Calculated properties

At the r2SCAN+rVV10 level, Th impurity at the coincidence-matched Ir(111)/bilayer-graphene heterointerface (most stable site, one solute atom per 0.83 nm², matched at 13:16 surface cells, rotated by 13.9°, graphene strained by -0.5% and -0.5%) (remark: an idealized interface, with no sites tried inside the graphene) shows a shortest Th–Ir interatomic distance involving the solute of 2.93 Å, a shortest Th–C interatomic distance involving the solute of 2.95 Å, a net Bader charge of the Th solute of 1.93 e, a Hirshfeld magnetic moment of the Th solute of 0.00 Bohr magnetons and a site volume of the Th solute from Voronoi tessellation of 20.1 Å3.